Calculated properties

thermal ALD of Ni on Ni(111) from Ni(tmeda)Cl2, then chd (doses: 10 Pa for 2 s then 100 Pa for 10 s, with 5 s purges, chd: 1,3-cyclohexadiene, tmeda: tetramethylethylenediamine) was studied in a mean-field microkinetic model on r²SCAN+rVV10//rev-vdW-DF2 (worse than guessing on published processes) (remark: this model missed its lab check; the model has no sink for the precursor's carbon, so any that stays limits growth; the precursor may be bound too weakly, as this method favours another spin), where its ALD window lower temperature limit, 50–400 °C scan equals 275 °C.

thermal ALD of Ir on Ir(211) from Ir(CH2CHCHCH2)Cp, then O3, then H2 (doses: 10 Pa for 2 s then 100 Pa for 10 s then 100 Pa for 10 s, with 5 s purges) was studied in a mean-field microkinetic model on rev-vdW-DF2 (worse than guessing on published processes) (remark: this model missed its lab check; every site acts as a step edge in the model; the precursor already loosens a ligand as it lands; the model has no sink for the precursor's carbon, so any that stays limits growth; the precursor may go on decomposing, so the real window may end far lower; the film may be impure; by-products leave only because the model's crowding weakens their binding), where its ALD window lower temperature limit, 50–400 °C scan equals 225 °C.

Rh growth on Rh(211) by thermal ALD with sequential exposures to Rh(hexafluoroacetylacetonate)(CO)2 and N2H4 (doses: 10 Pa for 2 s then 100 Pa for 10 s, with 5 s purges, hfac: hexafluoroacetylacetonate) was studied in a mean-field microkinetic model on optB88-vdW//rev-vdW-DF2 (worse than guessing on published processes) (remark: this model missed its lab check; every site acts as a step edge in the model; the precursor already loosens a ligand as it lands; the model has no sink for the precursor's carbon, so any that stays limits growth; the window has gaps), where its ALD window lower temperature limit, 50–400 °C scan equals 225 °C.